Pt2LiGe (Fm-3m, no. 225) / DFT-PBEsol / volume per atom 13.7 Å^3/atom